compound  space group  system  method  remark  result
NiCo₂Fe  Cmmm  -0.5% isotropic strain within the (001) plane  PBE  -  longest distance from Fe to its first shell of neighbours 2.501 Å; strain normal to the (001) plane 0.414 %
hafnium ditelluride  P3̄m1  -  optB88-vdW  without LO-TO splitting  highest zone-center phonon 165 cm⁻¹
OsMgSr₂O₆  Fm3̄m  sheared by +2.25% between the [110] and [001] axes  PBEsol  -  density of states within about 0.2 eV of the Fermi level 0.428 states/eV per atom; spin polarisation near the Fermi level 46.79 %; largest spin moment on one atom 1.102 μB; energy relative to the unstrained cell 1.518 meV/atom; shear stress 1.767 GPa
CoTi₂P₂  P6₃/mmc  -  PBE  -  volume 13.7 Å³ per atom
SnSi5  P3m1  -  PBEsol  -  formation energy 0.10 eV per atom
Ni₂Mn₂N  Cmmm  -  MACE-MPA-0 (machine-learned potential)  -  formation energy -0.20 eV per atom
CsScMo2O8  P-3m1  -1% uniaxial strain along [1-100]  r²SCAN  -  volume 19.8 Å³ per atom
PdCo₂  Cmcm  ferromagnetically ordered  r2SCAN+rVV10  doubtful: it includes the strain energy of another functional's geometry  formation energy 0.07 eV per atom